DFT results

ScBiO2I2 (P4mm) by DD-r²SCANH -> computed minimum direct energy gap 3.738 eV
ordered Cd0.5Hg0.5S (R3m), P = 1.5 GPa by PBEsol -> volume 24.5 Å³ per atom
Cu2TiBr6 (R-3) by LDA (remark: doubtful: it includes the strain energy of another functional's geometry) -> formation energy from the elements -0.99 eV per atom
MgCu2VTe4 (I-42m) by HSE06 -> volume 28.9 Å³ per atom
La2Zn2GeSn (P-6m2) by PET-OMat-S (machine-learned potential) -> compression modulus 63 GPa
Nb2Ni (I4/mcm), +0.8% biaxial strain in the (100) plane by HSE06 (remark: without LO-TO splitting) -> ω_max(Γ) 326 cm⁻¹
D1a WNi4 by r²SCAN -> frequency of the lowest Γ-point optical mode (negative values denote imaginary frequencies) 179.4 cm⁻¹
B3N2As (P3m1), at 2 GPa by HSE06 -> mean density of states in a window of roughly ±0.2 eV centred on EF 0.057 states/eV per atom